Zn/Zr co-substituted wurtzite AlN with cation-site fractions of 16.7% Zn and 16.7% Zr, (0001) thin film under 0% biaxial strain, one quasirandom Al₃₂Zn₈Zr₈N₄₈ supercell by r2SCAN+rVV10 => effective number of nearest neighbors of Al 3.9, average bond length of Al 1.899 Å, effective number of nearest neighbors of Zn 3.9, average bond length of Zn 2.037 Å, effective number of nearest neighbors of Zr 4.0, average bond length of Zr 2.064 Å
wz-AlN with a cation-site Lu concentration of 8.33%, (0001) thin film under -3% biaxial strain, one quasirandom Al₄₄Lu₄N₄₈ supercell by r2SCAN+rVV10 => effective number of nearest neighbors of Al 4.0, average bond length of Al 1.871 Å, effective number of nearest neighbors of Lu 4.0, average bond length of Lu 2.105 Å, effective number of nearest neighbors of N 3.9, average bond length of N 1.878 Å
Gd-substituted Al₀.₈₃Sc₀.₁₇N in the rocksalt structure (Gd cation-site fraction 8.33%), fully relaxed Al₃₆Sc₈Gd₄N₄₈ supercell, one special quasi-random structure by r2SCAN+rVV10 => effective number of nearest neighbors of Al 5.7, average bond length of Al 2.061 Å, effective number of nearest neighbors of Sc 5.8, average bond length of Sc 2.168 Å, effective number of nearest neighbors of Gd 5.9, average bond length of Gd 2.286 Å
wurtzite AlN with Mg on 8.33% of the cation sites and Zr on 8.33% of the cation sites, (0001) film at +2% biaxial strain, one quasi-random Al40Mg4Zr4N48 cell by r2SCAN+rVV10 => effective number of nearest neighbors of Al 4.0, average bond length of Al 1.913 Å, effective number of nearest neighbors of Mg 4.0, average bond length of Mg 2.079 Å, effective number of nearest neighbors of Zr 4.1, average bond length of Zr 2.075 Å
wurtzite Al0.83Sc0.17N with La on 2.08% of the cation sites, stress-free, one quasi-random Al39Sc8LaN48 cell by r2SCAN+rVV10 => effective number of nearest neighbors of Al 4.0, average bond length of Al 1.903 Å, effective number of nearest neighbors of La 4.0, average bond length of La 2.285 Å, effective number of nearest neighbors of Sc 4.0, average bond length of Sc 2.064 Å
wz-AlN with a cation-site Y concentration of 25%, fully relaxed Al₃₆Y₁₂N₄₈ supercell, one special quasi-random structure by r2SCAN+rVV10 => effective number of nearest neighbors of Al 3.9, average bond length of Al 1.914 Å, effective number of nearest neighbors of Y 4.1, average bond length of Y 2.224 Å, effective number of nearest neighbors of N 3.5, average bond length of N 1.944 Å
Lu-doped layered hexagonal Al₀.₆₇Sc₀.₃₃N (4.17% of cation sites, layers held flat), fully relaxed Al₃₀Sc₁₆Lu₂N₄₈ supercell, one special quasi-random structure by r2SCAN+rVV10 => effective number of nearest neighbors of Al 4.5, average bond length of Al 1.980 Å, effective number of nearest neighbors of Sc 4.8, average bond length of Sc 2.116 Å, effective number of nearest neighbors of Lu 4.9, average bond length of Lu 2.176 Å
Al-substituted polar orthorhombic ZrO₂ with Al on 6.25% of cation sites and 1.56% of the O sites vacant to compensate it, -1% biaxial strain relative to the polar phase's (001) plane, lowest-energy orientation for this phase, one Zr₃₀Al₂O₆₃ SQS cell by r2SCAN+rVV10 => effective number of nearest neighbors of Al 5.0, average bond length of Al 1.899 Å, effective number of nearest neighbors of Zr 6.6, average bond length of Zr 2.132 Å, effective number of nearest neighbors of O 3.3, average bond length of O 2.114 Å
zinc blende AlN with Ca on 4.17% of the cation sites and O on 4.17% of the anion sites, stress-free, one quasi-random Al46Ca2N46O2 cell by r2SCAN+rVV10 => effective number of nearest neighbors of Al 4.0, average bond length of Al 1.892 Å, effective number of nearest neighbors of Ca 4.0, average bond length of Ca 2.206 Å, effective number of nearest neighbors of N 3.9, average bond length of N 1.894 Å
wurtzite Al0.75Sc0.25N with Ga on 16.7% of the cation sites, (0001) film at +3% biaxial strain, one quasi-random Al28Sc12Ga8N48 cell by r2SCAN+rVV10 => effective number of nearest neighbors of Al 4.0, average bond length of Al 1.924 Å, effective number of nearest neighbors of Ga 4.0, average bond length of Ga 1.978 Å, effective number of nearest neighbors of Sc 4.1, average bond length of Sc 2.108 Å
layered hexagonal (held flat) Al0.75Sc0.25N with Y on 8.33% of the cation sites, clamped to the wurtzite phase's (0001) plane at 0% biaxial strain, one quasi-random Al32Sc12Y4N48 cell by r2SCAN+rVV10 => effective number of nearest neighbors of Al 3.5, average bond length of Al 1.860 Å, effective number of nearest neighbors of Y 4.5, average bond length of Y 2.161 Å, effective number of nearest neighbors of Sc 4.2, average bond length of Sc 2.046 Å
Y-doped zinc-blende Al₀.₈₃Sc₀.₁₇N (2.08% of cations replaced), fully relaxed Al₃₉Sc₈YN₄₈ supercell, one special quasi-random structure by r2SCAN+rVV10 => effective number of nearest neighbors of Al 4.0, average bond length of Al 1.904 Å, effective number of nearest neighbors of Sc 4.0, average bond length of Sc 2.062 Å, effective number of nearest neighbors of Y 4.0, average bond length of Y 2.181 Å
wurtzite Al0.83Sc0.17N with In on 4.17% of the cation sites, stress-free, one quasi-random Al38Sc8In2N48 cell by r2SCAN+rVV10 => effective number of nearest neighbors of Al 4.0, average bond length of Al 1.901 Å, effective number of nearest neighbors of In 4.0, average bond length of In 2.112 Å, effective number of nearest neighbors of Sc 4.0, average bond length of Sc 2.066 Å
Ca/O co-substituted wurtzite Al₀.₇₅Sc₀.₂₅N (2.08% of cation sites Ca, 2.08% of anion sites O), fully relaxed Al₃₅Sc₁₂CaN₄₇O supercell, one special quasi-random structure by r2SCAN+rVV10 => effective number of nearest neighbors of Al 4.0, average bond length of Al 1.902 Å, effective number of nearest neighbors of Sc 4.0, average bond length of Sc 2.073 Å, effective number of nearest neighbors of Ca 4.0, average bond length of Ca 2.224 Å
wurtzite AlN with Ca on 2.08% of the cation sites and O on 2.08% of the anion sites, stress-free, one quasi-random Al47CaN47O cell by r2SCAN+rVV10 => effective number of nearest neighbors of Al 4.0, average bond length of Al 1.890 Å, effective number of nearest neighbors of Ca 4.0, average bond length of Ca 2.199 Å, effective number of nearest neighbors of N 4.0, average bond length of N 1.891 Å
Al-doped polar orthorhombic (Pca2_1) HfO₂ with Al on 6.25% of cation sites, compensating vacancies on 1.56% and uncompensated vacancies on 1.56% of the O sites, fully relaxed Hf₃₀Al₂O₆₂ supercell, one special quasi-random structure by r2SCAN+rVV10 => effective number of nearest neighbors of Al 5.1, average bond length of Al 1.906 Å, effective number of nearest neighbors of Hf 6.5, average bond length of Hf 2.124 Å, effective number of nearest neighbors of O 3.3, average bond length of O 2.107 Å
Ca/Hf co-doped zinc-blende AlN (8.33% Ca and 8.33% Hf, as fractions of cation sites), fully relaxed Al₄₀Ca₄Hf₄N₄₈ supercell, one special quasi-random structure by r2SCAN+rVV10 => effective number of nearest neighbors of Al 4.0, average bond length of Al 1.903 Å, effective number of nearest neighbors of Hf 4.0, average bond length of Hf 2.038 Å, effective number of nearest neighbors of Ca 4.0, average bond length of Ca 2.257 Å
P21/c Hf₀.₅Zr₀.₅O₂ co-doped with 12.5% Al and 6.25% Si on the cation sublattice, charge-compensated by vacancies on 3.12% of O sites, fully relaxed Hf₁₃Zr₁₃Al₄Si₂O₆₂ supercell, one special quasi-random structure by r2SCAN+rVV10 => effective number of nearest neighbors of Al 5.0, average bond length of Al 1.884 Å, effective number of nearest neighbors of Hf 6.2, average bond length of Hf 2.104 Å, effective number of nearest neighbors of Zr 6.3, average bond length of Zr 2.121 Å
antipolar o-Hf₀.₅Zr₀.₅O₂ (Pbca) with 6.25% Al cation substitution compensated by 1.56% vacancies on the O sublattice, -3% biaxial strain relative to the polar phase's (111) plane, lowest-energy orientation for this phase, one Hf₁₅Zr₁₅Al₂O₆₃ SQS cell by r2SCAN+rVV10 => effective number of nearest neighbors of Al 5.3, average bond length of Al 1.909 Å, effective number of nearest neighbors of Hf 6.8, average bond length of Hf 2.112 Å, effective number of nearest neighbors of Zr 6.7, average bond length of Zr 2.123 Å
Zn/Si co-substituted wurtzite AlN with cation-site fractions of 12.5% Zn and 12.5% Si, fully relaxed Al₃₆Zn₆Si₆N₄₈ supercell, one special quasi-random structure by r2SCAN+rVV10 => effective number of nearest neighbors of Al 3.9, average bond length of Al 1.882 Å, effective number of nearest neighbors of Si 3.9, average bond length of Si 1.773 Å, effective number of nearest neighbors of Zn 3.9, average bond length of Zn 2.008 Å
antipolar orthorhombic (Pbca) HfO2 with Al on 18.8% of the cation sites and compensating vacancies on 4.69% of the O sites, stress-free, one quasi-random Hf26Al6O61 cell by r2SCAN+rVV10 => effective number of nearest neighbors of Al 4.8, average bond length of Al 1.864 Å, effective number of nearest neighbors of Hf 6.5, average bond length of Hf 2.119 Å, effective number of nearest neighbors of O 3.1, average bond length of O 2.061 Å
Ga-doped layered hexagonal Al₀.₇₅Sc₀.₂₅N (8.33% of cation sites, layers held flat), Al₃₂Sc₁₂Ga₄N₄₈ SQS supercell, one configuration, coherent with wurtzite (0001) at -3% biaxial strain by r2SCAN+rVV10 => effective number of nearest neighbors of Al 3.1, average bond length of Al 1.771 Å, effective number of nearest neighbors of Ga 3.0, average bond length of Ga 1.793 Å, effective number of nearest neighbors of Sc 3.9, average bond length of Sc 1.981 Å
wz-AlN with a cation-site Sc concentration of 27.1%, fully relaxed Al₃₅Sc₁₃N₄₈ supercell, one special quasi-random structure by r2SCAN+rVV10 => effective number of nearest neighbors of Al 4.0, average bond length of Al 1.903 Å, effective number of nearest neighbors of Sc 4.0, average bond length of Sc 2.071 Å, effective number of nearest neighbors of N 3.8, average bond length of N 1.933 Å
wurtzite Al0.75Sc0.25N with C on 2.08% of the anion sites and O on 2.08% of the anion sites, stress-free, one quasi-random Al36Sc12CN46O cell by r2SCAN+rVV10 => effective number of nearest neighbors of Al 4.0, average bond length of Al 1.902 Å, effective number of nearest neighbors of Sc 4.0, average bond length of Sc 2.080 Å, effective number of nearest neighbors of N 3.8, average bond length of N 1.928 Å